First-principles data

| formula | symmetry | case | method | remark | result |
|---|---|---|---|---|---|
| MoN | I4/mmm, no. 139 | - | PBE+D3(BJ) | doubtful: the k-mesh, or the interpolation on it, may be too coarse | density of states N(E) averaged over approximately E$_{F}$ ± 0.2 eV 0.459 states/eV per atom |
| PtNi$_{3}$SiGe$_{3}$ | Pm, no. 6 | (001) biaxial strain, ε = +1.6% | LDA (VWN) | - | density of states N(E) averaged over approximately E$_{F}$ ± 0.2 eV 0.298 states/eV per atom |
| CsCl-type RuSi | Pm-3m | +2% biaxial strain in the (001) plane, other dimensions held | DFT-PBEsol | - | density of states N(E) averaged over approximately E$_{F}$ ± 0.2 eV 0.130 states/eV per atom; strain energy E$_{s}$ 18.74 meV per atom; mean biaxial stress (tension positive) 12.12 GPa |
| MgNbO$_{3}$ | Pm$\bar{3}$m, no. 221 | - | DFT-r2SCAN | - | density of states N(E) averaged over approximately E$_{F}$ ± 0.2 eV 0.258 states/eV per atom |
| Li$_{2}$AuSn | F$\bar{4}$3m, no. 216 | - | DFT-r2SCAN | - | density of states N(E) averaged over approximately E$_{F}$ ± 0.2 eV 0.244 states/eV per atom; mean Fermi velocity ⟨v$_{F}$⟩ 10.88 10⁵ m/s |
| TaNbCo$_{6}$ | P$\bar{6}$m2, no. 187 | - | WC | - | density of states N(E) averaged over approximately E$_{F}$ ± 0.2 eV 0.966 states/eV per atom |
| TaW2Mo | P2/m | - | RPBE | - | density of states N(E) averaged over approximately E$_{F}$ ± 0.2 eV 0.376 states/eV per atom; mean Fermi velocity ⟨v$_{F}$⟩ 7.623 10⁵ m/s |
| Nd$_{2}$CuS$_{4}$ | I4/mmm, no. 139 | - | DFT-PBEsol | doubtful | density of states N(E) averaged over approximately E$_{F}$ ± 0.2 eV 0.882 states/eV per atom; spin polarization around the Fermi energy 76.90 % |